DFT results

rev-vdW-DF2 gives SiBr3Cl(ads) on Si-terminated TiSi2(111), C54 phase an adsorption-induced change in zero-point energy of 0.02 eV, a sum of net atomic Bader charges over the adsorbate of -0.04 e, an adsorbate-induced work function change, one adsorbate per 1.36 nm² of -0.05 eV and a highest harmonic vibrational frequency of the adsorbate of 561 cm⁻¹.

PBE0-D3(BJ) on r2SCAN+rVV10 geometries gives one CH4 molecule in OSG network (SiCOH) of composition Si32C16O48H32 whose bridging units are 25% CH2 (bottleneck of one supercell, Si8C3O5 ring, centered 1.76 Å from the nearest atom of the pristine host, shortest guest–host distance 1.90 Å for H···H) (remark: not checked against measurements; the glass is a bond-switching model) a percolation barrier for permeation through the glass, measured from the free gas of 0.69 eV and a diffusion barrier (highest point on the lowest-barrier path through the glass, relative to the lowest-energy site) of 1.02 eV.

PBEsol at r2SCAN's lattice gives a complex of nitrogen at the carbon position and the oxygen interstitial (N(C)–O(i)) in 4H-SiC (P6_3mc) (4H polytype, charge -1, Cs symmetry, local vibrational mode: the 2nd highest of 2 found about its light atoms, mostly of atoms other than the defect's O and N, in a phonon gap) (remark: its lab check passed, but had no case like this; further local modes may be missing) a harmonic vibrational frequency of 652 cm⁻¹.

rev-vdW-DF2//r2SCAN+rVV10 predicts that the reaction Zn* + 2 F* + HCl(g) → ZnFCl(g) + HF(g) at the added Zn atom (originally bonded to 5 F) on ZnF2(110) with one added ZnF2 unit (surface area of 1.65 nm² per cell) (remark: r2SCAN+rVV10 missed its lab check on which materials etch) has an overall ΔE per removed atom of 1.17 eV.

a collision-limit estimate on PBE0-D3(BJ) gives the gas-phase reaction InMe2(iPr-amd) → InMe2 + iPr-amd (iPr-amd: N,N'-diisopropylacetamidinato) (remark: not checked against measurements) a log10 of an upper bound on the high-pressure rate constant in s⁻¹ at 200 °C of -18.1, a log10 of an upper bound on the high-pressure rate constant in s⁻¹ at 300 °C of -11.3 and a log10 of an upper bound on the high-pressure rate constant in s⁻¹ at 400 °C of -6.6.

r2SCAN+rVV10//rev-vdW-DF2 gives CHOH* → CH* + OH* on Co(0001) (remark: the same calculation in rev-vdW-DF2 missed its lab check) a transition-state energy relative to the adsorbed reactant of 0.63 eV.

PBEsol gives an α-phase In2Se3 monolayer (at -2% biaxial strain, in a form with sixfold metals and the middle anion moved towards a lower metal, on the polar form's lattice) (remark: not checked against measurements) a total energy referenced to the polar state of -50.19 meV per 5-atom cell.

LAK on r2SCAN geometries predicts that a Ga atom (neighbours O at 1.86, 1.88, 1.95, 2.01 and 2.02 Å; nearest metal Zn at 2.79 Å; 2.38 Å from the defect) at an O vacancy (charge +2; the missing O was bonded to 1 In, 2 Ga and 1 Zn; nearest metals In at 2.3 Å, Zn at 2.3 Å, Ga at 2.4 Å, Ga at 2.7 Å and Ga at 2.9 Å) in amorphous InGaZnO4 (a-InGaZnO4) (remark: such values missed their lab check; a learned potential made the glass; includes a lasting rearrangement of the glass) has a ⁷¹Ga quadrupolar coupling constant C_Q of 13.1 MHz and an asymmetry ηQ of the quadrupole coupling tensor of 0.74.

HSE06 gives the zinc interstitial (Zn(i)) in zinc-blende Ge0.5Si0.5 (ordered cell, neutral defect) (remark: from a small supercell, whose images affect the defect strongly) a nearest-neighbor Zn–Si distance (4 Si atoms) of 2.48 Å, a k_stretch(Zn–Si) for the 4 nearest Si atoms of 3.9 eV/Å², a nearest-neighbor Zn–Ge distance (6 Ge atoms) of 2.82 Å and a k_stretch(Zn–Ge) for the 6 nearest Ge atoms of 1.7 eV/Å².

B3LYP-D4/C-PCM with 12 explicit outer waters predicts that [Au(C6H5N3)(H2O)]⁺(aq) (linear, singlet, ligand bound by 1 ring N, protonated at ring N; ligand, in any protonation state: benzotriazole) has a mean gold–ring nitrogen bond length of 2.012 Å, a mean gold–oxygen distance for inner-sphere water ligands of 2.053 Å, a number of solute–outer water hydrogen bonds with the solute as donor of 3 and a number of hydrogen bonds donated to the solute by outer-shell water molecules of 1.

LDA on r2SCAN+rVV10 geometries predicts that a free-standing fluorite-type CeO2 (Fm-3m) nanosheet with (111) faces and 5 cation layers (H2O adsorbed on both faces, 3 per 51 Å² on each) (remark: not checked against measurements; sensitive to the arrangement of H) has an absolute value of the vacuum-level discontinuity across the film of 0.43 eV.

ωB97M-V/SMD//B3LYP-D4 predicts that the second transition state in the aqueous cleavage of the Si-O bond of Si(OH)3-OTi(OH)3 (a cluster model of a silicate of Ti) by H3PO4 (3 further explicit waters, etchant at 1 mol/L, associative path; at this point: H transfer) has a Si-O Wiberg bond order (bond to the leaving group) of 0.48, a q_IAO(central Si) of 1.86 e and a net atomic charge of the leaving O from IAO population analysis of -0.81 e.

ωB97X-D3(BJ) predicts that the reactant complex of the gas-phase protolysis NbCl5 + (CH3)3CNH2 → Nb((CH3)3CNH)Cl4 + HCl (singlet) has a hydrogen–chlorine distance for the bond that the reaction forms of 2.73 Å and a Mayer bond order of the H–Cl bond formed in the reaction of 0.00.

ωB97M-V//ωB97X-D3(BJ) gives the NH2⁺ + Co dissociation channel of gaseous Co(NH2)⁺ (remark: not checked against measurements) a reaction energy for dissociation at 0 K of 6.78 eV.

r2SCAN + Boltzmann transport with electron-phonon scattering gives cubic PdAl2 (Fm-3m) (remark: this method missed its lab check on Hall coefficients for a constant mean free path) a 295 K ordinary Hall coeff. (low field, − for electrons, + for holes) of 0.747 ×10⁻¹⁰ m³/C and a 295 K carrier Hall mobility (phonon scattering only) of 12 cm²/(V s).

rev-vdW-DF2 gives SiH3CH3* → CH3* + SiH3* on Ru(0001) (remark: this method missed its lab check; it probably has a faster way to split; only an estimate, as no saddle converged; a reactant or product has no intact minimum) an ETS − E(gas-phase reactant) of -2.02 eV.

RPBE//r2SCAN+rVV10 gives TiN (100) surface, bare before adsorption, with 16.8 × 10¹⁴ H atoms/cm² adsorbed (surface area of 0.71 nm² per cell) (remark: a rebuilt layer, which a real surface needn't reach) a work function of 3.37 eV and a Δφ vs. the unmodified surface of 0.73 eV.

rev-vdW-DF2//r2SCAN+rVV10 gives the reaction [C4H4N]* + HfCl4 → Cl* + [C4H4N]HfCl3 at a full inhibitor layer of pyrrole (bound by pyrrole + OH* → C4H4N* + H2O; 3.3 per nm²), less one molecule per cell, on a-HfO2 (6.7 OH/nm²) (A = 1.19 nm² per cell) (remark: not checked against measurements; from a constrained structure, not a true saddle; one patch of a glass that a learned potential made; the products lie above the transition state) an energy of the transition state with respect to the separated reactants of -0.68 eV.

r2SCAN+rVV10 gives polar orthorhombic (Pca21) Hf0.5Zr0.5O2 with N on 1.56% of the anion sites and F on 1.56% of the anion sites (0 GPa, Hf16Zr16O62NF quasirandom supercell, single configuration) (remark: not checked against measurements) a computed band gap (counting any defect levels) of 4.30 eV.

r2SCAN+rVV10 predicts that the etch step *AlCl + *Cl → AlCl2(g) (the Al is an adatom, and takes Cl from the terrace) on NiAl(110) with 1.1 Cl per nm² on its terrace (0.92 nm² cell) (remark: the open-shell product is less sure) has a zero-point contribution to ΔE_rxn to the separated products of -0.04 eV.

ωB97M-V/SMD//B3LYP-D4 predicts that the intermediate in the aqueous cleavage of the Si-N bond of Si(OH)3-NH2 (a cluster model of silicon nitride) by water (helped by H2PO4⁻) (3 further explicit waters, etchant at 1 mol/L, associative path; at this point: adduct) has a Si-N Wiberg bond order (bond to the leaving group) of 0.41, a q_IAO(central Si) of 1.85 e and a net atomic charge of the leaving N from IAO population analysis of -0.76 e.

r2SCAN predicts that a complex of carbon at the oxygen position and the hydrogen interstitial (C(O)–H(i)) in monoclinic ZrO2 (charge +3, at a 3-fold site of O, C1 symmetry, local vibrational mode: the 2nd highest of 5, a bend or wag of H across its bond to C) has a deuterium isotopic shift Δν in the harmonic approximation (D substituted for the defect H) of -371.3 cm⁻¹, a harmonic isotopic frequency ratio ω_H/ωD (D substituted for the H atom of the defect) of 1.350, a ¹²C→¹³C isotope shift of the harmonic frequency for the defect's C atom of -2.0 cm⁻¹ and a harmonic isotopic shift on replacing ¹⁶O with ¹⁸O at a site 1.44 Å from the defect's C of -2.2 cm⁻¹.

RPBE gives a •N=Si2 center near the Si3N4 interface with polar Al0.25Ga0.75N surfaces (3.3 Å into the amorphous Si3N4 from interface 1, the metal face, (0001), of Al0.25Ga0.75N against Si3N4, total charge 0, reaction: N• + H2 → N-H + H) (remark: one path at one site in one model; not checked against measurements) a forward activation energy of 0.14 eV, a backward barrier of 0.49 eV and a reaction energy, ΔE of -0.34 eV.

PBEsol ΔSCF on r2SCAN+rVV10 geometries gives a surface Cu atom (bonded to 9 Cu, and to Si of the adsorbate; 0.1 Å above the adsorbate-free surface's top heavy atom) beside reacted Si2Cl6 (split into Cl5Si2 (on Cu) and Cl (on Cu)) on bare Cu(111) (coverage 1.14 per nm²) (remark: its lab check passed, but had no case like this; other products may be lower) a BE(Cu 2p3/2) relative to the Fermi edge with single-line experimental calibration of 932.64 eV and a ΔEB(Cu 2p3/2) relative to the substrate line of -0.17 eV.

harmonic transition-state theory on r2SCAN+rVV10//rev-vdW-DF2 predicts that the reaction Al(C2H5)* + H* → Al* + C2H6* on Al-terminated Al3Ta(110) (remark: the same calculation in rev-vdW-DF2 missed its lab check on barriers) has a log10 of the reverse rate constant in s⁻¹ at 300 °C, per site at unit coverages of -4.7.

r2SCAN gives sulfur interstitial impurity at the Σ75 asymmetric boundary in bcc molybdenum ((3 -4 0)/(2 -11 10), 52.2° misorientation) (site ranked 3 of 93 by stability with a machine-learned interatomic potential (1 = most stable), 0.67 solute atoms/nm²) a minimum S-Mo internuclear distance of 2.29 Å, a q_Bader(S solute) of -1.30 e and a Voronoi volume of the S solute of 12.9 Å3.

HSE06 on r2SCAN geometries predicts that a Zn atom (with a share of the trapped electrons; neighbours O at 1.91, 2.12 and 2.13 Å; nearest metal Zn at 2.39 Å; 4.11 Å from the defect) at interstitial H (charge -1; as a hydroxyl; nearest metals Zn at 2.3 Å, Zn at 2.4 Å, Zn at 2.8 Å, Zn at 2.8 Å and In at 2.8 Å) in amorphous In-Ga-Zn oxide (In:Ga:Zn = 5:1:6) (remark: such values missed their lab check; a learned potential made the glass; it may ionize in a larger cell; metals trap two of the electrons, and in HSE06 such forms are almost never as stable as charge +1; includes a lasting rearrangement of the glass) has a ⁶⁷Zn quadrupole coupling C_Q (eQV_zz/h) of -24.2 MHz and an asymmetry ηQ of the quadrupole coupling tensor of 0.32.

HSE06 on r2SCAN geometries gives the (111) ISF in cubic ZnS (F-43m) (εzz = +3% (z ∥ plane normal), enthalpy at the corresponding fixed σzz, repeat distance 45 Å) (remark: not checked against measurements) a computed band gap of the unfaulted crystal of 3.163 eV.

HSE06+rVV10 on r2SCAN+rVV10 geometries gives single Nb atom on free-standing ML 1H-MoS2 with one empty S column (remark: not checked against measurements) a permeation barrier across the sheet, referenced to the landing site of 3.41 eV.

ωB97M-V//ωB97X-D3(BJ) gives the gas-phase dissociation nPr⁻ → CH3CH2CH⁻ + H (parent molecule: propyl radical) (remark: not checked against measurements; the ion is at best metastable) a reaction energy for dissociation at 0 K of 4.00 eV.

ωB97M-V//ωB97X-D3(BJ) predicts that the dissociative attachment process e + SiF2Br → F⁻ + SiFBr in the gas phase (remark: not checked against measurements) has an Eth (thermochemical, 0 K) of 1.09 eV.

HISS gives osmium at the gallium position (OsGa) in α-GaN (net magnetization 1 μB (q = +2), 0 μB (q = +1)) (remark: such values missed their lab check) a vertical emission energy for recombination of a conduction band electron with the defect in charge state +2 of 2.24 eV, an E_opt (vertical), electron photoionization to the conduction band from charge +1 of 3.40 eV, a vertical PL energy, valence band hole captured by the defect at q = +1 of 0.66 eV and a Franck-Condon photoionization energy for hole release from charge +2 of 1.82 eV.